First-principles data

## the aqueous cleavage of the Si-O bond of Si(NH2)(OH)2-OSiH3 (a cluster model of silicon oxynitride) by HF2⁻, 3 further explicit waters, etchant at 1 mol/L, associative path
LC-ωPBE-D3(BJ)/SMD//B3LYP-D4 results
remark: this method missed its lab check; the change with temperature is unreliable; probably overstates the barrier, as another protonated group would leave first
log10 of the Eyring rate constant per bond (s⁻¹) at 80 °C and 1 M etchant: 2.8

## SiH(SiH<sub>3</sub>)<sub>2</sub>-SiH<sub>3</sub> + ClO⁻ reaction in water (Si–Si bond oxidation, silicon cluster model), 3 further explicit waters, etchant at 1 mol/L, one-step oxidation
r2SCAN-D4/SMD//B3LYP-D4 results
remark: this method missed its lab check; the change with temperature is unreliable
log10 of the Eyring rate constant per bond (s⁻¹) at 80 °C and 1 M etchant: 5.7

## cleavage of the Mo–O bond by aqueous HF<sub>2</sub>⁻ in the MoO<sub>2</sub>(OH)-OMoO<sub>2</sub>OH cluster model of MoO<sub>3</sub>, 3 further explicit waters, etchant at 1 mol/L, a path on which the metal first binds the new group
r2SCAN-D4/SMD//B3LYP-D4 results
remark: this method missed its lab check; the change with temperature is unreliable; rough, as its top isn't a saddle; the metal has fewer neighbors than in many solids, so may react far more easily than its film; the metal may hold too few waters; ωB97M-V's barriers on metals are below measured ones; forms with a further bridge, which can be much lower, were left out
log10 of the Eyring rate constant per bond (s⁻¹) at 80 °C and 1 M etchant: 8.2

## Si–Ge hydrolysis (cluster: Si(GeH<sub>3</sub>)<sub>2</sub>(OH)-GeH<sub>3</sub>, model for: SiGe, reagent and solvent: water), 3 further explicit waters, in pure water, associative path
LC-ωPBE-D3(BJ)/SMD//B3LYP-D4 results
remark: this method missed its lab check; the change with temperature is unreliable; a lower path may exist; ωB97M-V's barriers for Ge and SiGe are far above those from measured etch rates
log10(k<sub>Eyring</sub>/s⁻¹) per bond at 80 °C in pure water: -3.4
log10(k<sub>Eyring</sub>/s⁻¹) per bond at 160 °C in pure water: -2.0

## OH⁻ pathway for Si–O cleavage of the SiO_xN_y model cluster Si(NHSiH<sub>3</sub>)(OSiH<sub>3</sub>)(OH)-OSiH<sub>3</sub> in water, 3 further explicit waters, etchant at 1 mol/L, associative path
LC-ωPBE-D3(BJ)/SMD//B3LYP-D4 results
remark: this method missed its lab check; the change with temperature is unreliable
log10 of the Eyring rate constant per bond (s⁻¹) at 80 °C and 1 M etchant: 4.5

## attack by H<sub>2</sub>O<sub>2</sub>, with retention of its O–O bond, that ruptures the Mo–O bond of a MoO<sub>2</sub>(OH)-OMoO<sub>2</sub>OH cluster representing MoO<sub>3</sub> in aqueous medium, 3 further explicit waters, etchant at 1 mol/L, a path on which the metal first binds the new group
LC-ωPBE-D3(BJ)/SMD//B3LYP-D4 results
remark: this method missed its lab check; the change with temperature is unreliable; the metal has fewer neighbors than in many solids, so may react far more easily than its film; the metal may hold too few waters; ωB97M-V's barriers on metals are below measured ones; forms with a further bridge, which can be much lower, were left out
log10 of the Eyring rate constant per bond (s⁻¹) at 80 °C and 1 M etchant: 3.2

## breaking of the silicon-silicon bond in Si(OH)<sub>2</sub>F-SiH<sub>3</sub> (a molecular model of silicon) by the F⁻ ion in water, 3 further explicit waters, etchant at 1 mol/L, associative path
ωB97M-V/C-PCM//B3LYP-D4 results
remark: this method missed its lab check; the change with temperature is unreliable
log10 of the Eyring rate constant per bond (s⁻¹) at 80 °C and 1 M etchant: 5.6

## aqueous oxidation of the Si-Si bond of Si(GeH3)2(OH)-SiH3 (a cluster model of SiGe) by HO2⁻, 3 further explicit waters, etchant at 1 mol/L, multistep oxidation
LC-ωPBE-D3(BJ)/SMD//B3LYP-D4 results
remark: this method missed its lab check; the change with temperature is unreliable
log10 of the Eyring rate constant per bond (s⁻¹) at 80 °C and 1 M etchant: 2.0

## the aqueous cleavage of the Si-O bond of SiF3-OSiH3 (a cluster model of SiO2) by water (helped by HF), 3 further explicit waters, etchant at 1 mol/L, associative path
DLPNO-CCSD(T)/CBS//B3LYP-D4 plus ωB97M-V/SMD solvation results
remark: this method missed its lab check; the change with temperature is unreliable
log10 of the Eyring rate constant per bond (s⁻¹) at 80 °C and 1 M etchant: 2.9

## aqueous cleavage of the Sb-O bond of Sb(OH)2-OSb(OH)2 (a cluster model of the native oxide of a III-V compound of Sb) by OH⁻, 3 further explicit waters, etchant at 1 mol/L, associative path
LC-ωPBE-D3(BJ)/SMD//B3LYP-D4 results
remark: this method missed its lab check; the change with temperature is unreliable
log10 of the Eyring rate constant per bond (s⁻¹) at 80 °C and 1 M etchant: 6.9

## aqueous cleavage of the Hf-O bond of Hf(OH)3-OY(OH)2(H2O) (a cluster model of doped or mixed HfO2) by HCl, 3 further explicit waters, etchant at 1 mol/L, its parts already together, a path on which the metal first binds the new group
PBE0-D3(BJ)/SMD//B3LYP-D4 results
remark: this method missed its lab check; the change with temperature is unreliable; the metal has fewer neighbors than in many solids, so may react far more easily than its film; the metal may hold too few waters; ωB97M-V's barriers on metals are below measured ones; forms with a further bridge, which can be much lower, were left out
base-10 logarithm of the per-bond Eyring rate in s⁻¹ at 80 °C and a pre-associated etchant concentration of 1 mol L⁻¹: 3.6

## the aqueous cleavage of the Si-N bond of SiF3-NHSiH3 (a cluster model of silicon nitride) by water (helped by H2SO4), 3 further explicit waters, etchant at 1 mol/L, its parts already together, associative path
r2SCAN-D4/SMD//B3LYP-D4 results
remark: this method missed its lab check; the change with temperature is unreliable; rough, as its top isn't a saddle; ωB97M-V's Si-N barriers are far below those from measured etch rates
base-10 logarithm of the per-bond Eyring rate in s⁻¹ at 80 °C and a pre-associated etchant concentration of 1 mol L⁻¹: 5.0
base-10 logarithm of the per-bond Eyring rate in s⁻¹ at 160 °C and a pre-associated etchant concentration of 1 mol L⁻¹: 4.8

## the aqueous cleavage of the Ga-O bond of Ga(OH)F(H2O)-OGa(OH)2(H2O) (a cluster model of Ga2O3) by OH⁻, 3 further explicit waters, etchant at 1 mol/L, hydrolysis
r2SCAN-D4/SMD//B3LYP-D4 results
remark: this method missed its lab check; the change with temperature is unreliable; the metal has fewer neighbors than in many solids, so may react far more easily than its film; the metal may hold too few waters; ωB97M-V's barriers on metals are below measured ones; forms with a further bridge, which can be much lower, were left out
log10 of the Eyring rate constant per bond (s⁻¹) at 80 °C and 1 M etchant: 9.7

## the aqueous cleavage of the Al-N bond of Al(OH)2(H2O)-NHAl(OH)2(H2O) (a cluster model of AlN) by F⁻, 3 further explicit waters, etchant at 1 mol/L, a path on which the metal first binds the new group
r2SCAN-D4/SMD//B3LYP-D4 results
remark: this method missed its lab check; the change with temperature is unreliable; the metal has fewer neighbors than in many solids, so may react far more easily than its film; the metal may hold too few waters; ωB97M-V's barriers on metals are below measured ones; forms with a further bridge, which can be much lower, were left out
log10 of the Eyring rate constant per bond (s⁻¹) at 80 °C and 1 M etchant: 5.5

## Si-O bond breaking by F⁻ (aqueous, SiO_xN_y cluster model Si(NH<sub>2</sub>)<sub>2</sub>(OH)-OSiH<sub>3</sub>), 3 further explicit waters, etchant at 1 mol/L, associative path
r2SCAN-D4/SMD//B3LYP-D4 results
remark: this method missed its lab check; the change with temperature is unreliable
log10 of the Eyring rate constant per bond (s⁻¹) at 80 °C and 1 M etchant: 2.8

## aqueous-phase scission of the vanadium–oxygen bond in VO(OH)<sub>2</sub>-OVO(OH)<sub>2</sub> (a molecular model for V<sub>2</sub>O<sub>5</sub>) by HCl, 3 further explicit waters, etchant at 1 mol/L, its parts already together, a path on which the metal first binds the new group
PBE0-D3(BJ)/SMD//B3LYP-D4 results
remark: this method missed its lab check; the change with temperature is unreliable; the metal has fewer neighbors than in many solids, so may react far more easily than its film; the metal may hold too few waters; ωB97M-V's barriers on metals are below measured ones; forms with a further bridge, which can be much lower, were left out
base-10 logarithm of the per-bond Eyring rate in s⁻¹ at 80 °C and a pre-associated etchant concentration of 1 mol L⁻¹: 3.4

## Si–N scission reaction between F⁻ and a water-solvated silicon nitride cluster (Si(OH)<sub>3</sub>-NHSiH<sub>3</sub>), 3 further explicit waters, etchant at 1 mol/L, associative path
DLPNO-CCSD(T)/CBS//B3LYP-D4 plus ωB97M-V/SMD solvation results
remark: this method missed its lab check; the change with temperature is unreliable; ωB97M-V's Si-N barriers are far below those from measured etch rates
log10 of the Eyring rate constant per bond (s⁻¹) at 80 °C and 1 M etchant: 0.7

## the aqueous oxidation of the Ge-Ge bond of GeH(GeH3)2-GeH3 (a cluster model of germanium) by peracetic acid, 3 further explicit waters, etchant at 1 mol/L, one-step oxidation
LC-ωPBE-D3(BJ)/SMD//B3LYP-D4 results
remark: this method missed its lab check; the change with temperature is unreliable; B3LYP-D4 and ωB97M-V disagree, so the saddle may be misplaced; ωB97M-V's barriers for Ge and SiGe are far above those from measured etch rates
log10 of the Eyring rate constant per bond (s⁻¹) at 80 °C and 1 M etchant: -14.6

## Ge–H bond oxidation by peracetic acid (PAA) in water for the Ge(SiH<sub>3</sub>)<sub>3</sub>-H cluster model of SiGe, 3 further explicit waters, etchant at 1 mol/L, one-step oxidation
r2SCAN-D4/SMD//B3LYP-D4 results
remark: this method missed its lab check; the change with temperature is unreliable; B3LYP-D4 and ωB97M-V disagree, so the saddle may be misplaced; ωB97M-V's barriers for Ge and SiGe are far above those from measured etch rates
log10 of the Eyring rate constant per bond (s⁻¹) at 80 °C and 1 M etchant: 1.8

## the aqueous oxidation of the Si-H bond of SiH2F-H by H2O2, 3 further explicit waters, etchant at 1 mol/L, multistep oxidation
r2SCAN-D4/SMD//B3LYP-D4 results
remark: this method missed its lab check; the change with temperature is unreliable
log10 of the Eyring rate constant per bond (s⁻¹) at 80 °C and 1 M etchant: 3.1

## rupture of the silicon–carbon bond of the low-k organosilicate model compound Si(OSiH<sub>3</sub>)<sub>3</sub>-CH<sub>3</sub> by the HF<sub>2</sub>⁻ anion in an aqueous medium, 3 further explicit waters, etchant at 1 mol/L, associative path
PBE0-D3(BJ)/SMD//B3LYP-D4 results
remark: this method missed its lab check; the change with temperature is unreliable
log10 of the Eyring rate constant per bond (s⁻¹) at 80 °C and 1 M etchant: -13.4

## the aqueous cleavage of the Si-O bond of SiF3-OSiH3 (a cluster model of SiO2) by water (helped by H2PO4⁻), 3 further explicit waters, etchant at 1 mol/L, associative path
PBE0-D3(BJ)/SMD//B3LYP-D4 results
remark: this method missed its lab check; the change with temperature is unreliable
log10 of the Eyring rate constant per bond (s⁻¹) at 80 °C and 1 M etchant: 5.8
log10 of the Eyring rate constant per bond (s⁻¹) at 160 °C and 1 M etchant: 6.0

## splitting of the Ge–H bond in Ge(GeH<sub>3</sub>)<sub>2</sub>(OH)–H (a cluster mimicking Ge) on reaction with HF under aqueous conditions, 3 further explicit waters, etchant at 1 mol/L, direct path with no adduct
r2SCAN-D4/SMD//B3LYP-D4 results
remark: this method missed its lab check; the change with temperature is unreliable; ωB97M-V's barriers for Ge and SiGe are far above those from measured etch rates
log10 of the Eyring rate constant per bond (s⁻¹) at 80 °C and 1 M etchant: -3.8

## aqueous Si(SiH<sub>3</sub>)<sub>3</sub>–Cl + F⁻ reaction (Si–Cl scission, cluster model of Si after halogen etching), no further explicit waters, etchant at 1 mol/L, direct path with no adduct
r2SCAN-D4/SMD//B3LYP-D4 results
remark: this method missed its lab check; the change with temperature is unreliable; rough, as its top isn't a saddle; with so few waters the separated reactants lie too high, so the etchant seems too reactive
log10 of the Eyring rate constant per bond (s⁻¹) at 80 °C and 1 M etchant: 9.6